DFT results

surface-hydroxylated (0001) α-Al₂O₃ (areal density of bridging OH = 15.3 nm⁻²), F atom (bonded to Ti; one of 2 alike) of intact adsorbed TiF4, at a coverage of 0.73/nm² / HSE06 ΔSCF on r2SCAN+rVV10 geometries (remark: not checked against measurements) / F 1s BE shift (reference: F attached to Ti in TiF₄ vapor) -3.35 eV